According to HSE06 ΔSCF on r²SCAN+rVV10 geometries, a Mo atom (bonded to O and 4 Cl, and to O of the surface) of intact adsorbed MoOCl4 on bare anatase TiO2(101) (coverage 0.86 per nm²) (remark: not checked against measurements; partly dissociated, with a bond stretched by over 18%; at best metastable, as a reacted form is lower; less sure, as electrons probably drifted into a level that the hole pulls down; less sure for a transition metal in a compound) has a ΔBE(Mo 3d5/2) vs. Mo bonded to O and 4 Cl in MoOCl4(g) of -1.57 eV.
According to HSE06 ΔSCF on r²SCAN+rVV10 geometries, a Mo atom (bonded to 4 N, and to 2 O of the surface) of intact adsorbed Mo(NMe2)4 on am-HfO2 with a surface OH concentration of 6.7 per nm² (coverage 0.84 per nm²) (remark: not checked against measurements; one small patch, and a learned potential made the glass; a lower magnetic state wasn't used; at best metastable, as a reacted form is lower; less sure for a transition metal in a compound) has a core-level Mo 3d5/2 binding-energy shift (relative to Mo bonded to 4 N in gaseous Mo(NMe2)4) of 0.02 eV.